DFT results

## CaGaN (P4/nmm, No. 129), point defect O_N, 1/8 substitution
PBEsol results
unit-cell edge length a: 3.531 Å
unit-cell edge length c: 7.421 Å
mean dopant–nearest-neighbour distance: 1.915 Å
atomic volume change ΔΩ/Ω0: -0.660 %

## rock-salt zirconium mononitride(001) surface, 6.8 Å thick
PBEsol results
workfunction: 2.24 eV
measured: ZrN (Fm-3m): work function = 3.9 eV

## FeCoAs2(010) surface (Pmn21, No. 31), 15.6 Å thick
PBE results
remark: doubtful
density of states within about 0.2 eV of the Fermi energy: 0.772 states/eV per atom

## Cd2HgZn2SeS4 (Cm, No. 8)
PBEsol results
me*: 0.10 m₀